DFT-PBEsol gives AlGa4P4As [Imm2] (ε_biax = -0.8% in the (010) plane) a lowest q = 0 optical phonon frequency ν_opt (minus sign if imaginary) of 66.92 cm^-1.
PET-OMAD-S (machine-learned potential) gives InGa3PBi3 [P3m1] a bulk modulus B of 42 GPa.